Computed values

Rb2NiMnBr6 (space group Fm-3m) was studied in r²SCAN+U+rVV10, where its m$_{e}$* equals 0.90 m_e.

Within r²SCAN+rVV10, BaPuO$_{2}$(TeO$_{3}$)$_{2}$ (space group C2/m) is found to have a m$_{e}$* of 6.10 m_e.

LiB$_{2}$AsO$_{6}$ (space group R$\bar{3}$) was studied in r²SCAN, where its m$_{e}$* equals 1.00 m_e.

LiBa3US6 (space group R-3c, rhombohedral) was studied in r²SCAN+rVV10, where its m$_{e}$* equals 4.00 m_e.